First-principles data

GGA-PBEsol gives monoclinic Ga2AlInO6 (Cm) an ω_max(Γ) of the simulation cell of 766.3 cm⁻¹ and a mixing energy relative to GaAlO3 and GaInO3 in the Cm structure of -17.14 meV per atom.
HSE06@PBE predicts that the (110) facet of cubic Na2PtH6 (Fm-3m) (5.1 Å thick) has a conduction band minimum below the vacuum level of 1.69 eV.
GGA-PBEsol gives an I_Te center (next to 6 In) in trigonal In2GaTe3 (P-3m1) (1-in-12 replacement) a ΔE_sub of -0.09 eV.
MACE-MPA-0 (machine-learned potential) gives monoclinic HfTiSi6O16 (C2) a G_VRH of 24.13 GPa, an aggregate Young's modulus Y (VRH) of 50.33 GPa, an ω_max(Γ) of the simulation cell of 1142 cm⁻¹ and a mixing energy relative to TiSi3O8 and HfSi3O8 in the C2 structure of -0.845 meV per atom.
GGA-PBE gives a two-dimensional structure of CdMnBrCl3 (remark: doubtful) an ionization potential (IP) of 6.20 eV.
GGA-PBE predicts that the (010) facet of monoclinic InGaPAs (Cm) (8.2 Å thick) has a ⟨dNN⟩ of 2.447 Å, a film thickness (nucleus to nucleus) of 7.129 Å and a shortest interatomic contact of 2.339 Å.
r2SCAN+rVV10 predicts that orthorhombic SnMoS4 (Pmmn) has a DOS near EF (about ±0.4 eV) of 0.332 states/eV per atom.
GGA-PBE predicts that triclinic Al3P2As (P1) has a unit-cell edge length a of 3.950 Å, a b of 6.844 Å and a lattice parameter c of 10.44 Å.